Simulation summary

Task: estimate the r²SCAN result for GaSb (F-43m) with Si on 3.12% of the Ga sites (5.5×10²⁰ cm⁻³) (periodic array of neutral dopants, at the undoped r2SCAN+rVV10 lattice) (remark: not checked against measurements; rough, as the carriers share unlike valleys).
Answer: theoretical lattice-strain contribution to the doping-induced band gap change -0.023 eV

Q: What does r²SCAN give for In2O3 (Ia-3) doped with molybdenum to 4.8×10²⁰ cm⁻³ (1.56% of the indium sites) (ordered neutral dopants, site coordinated by 6 O, undoped-host r2SCAN lattice, point symmetry -3) (remark: not checked against measurements; another form is close in energy, and other methods may prefer it)?
A: The theoretical lattice-strain contribution to the doping-induced band gap change is 0.002 eV.